Calculations on a Ge atom (bonded to 4 Co of the surface) of reacted GeCl4 (split into Ge (on Co) and 4 × Cl (on Co)) on pristine Co(0001) (areal coverage of 1.19 per square nanometer) with r2SCAN+rVV10 (remark: other products may be lower) yield a shortest bond length Ge-Co (to the surface) of 2.30 Å, a longest bond length Ge-Co (to the surface) of 2.84 Å and a height above the adsorbate-free surface's top heavy atom of 1.9 Å.